alpha-quartz GeO2 in P3121, vacancy of Ge next to interstitial H, charge -1, C1 symmetry by HSE06 at r2SCAN's lattice => defect bond length d_H-O from a single-k-point calculation in the 72-site supercell 1.020 Å, d(H···O) to the closest acceptor faced by the defect H (72-site supercell, 1 k-point) 1.552 Å, O-O bond distance at the defect in a 72-site cell with one k-point 1.438 Å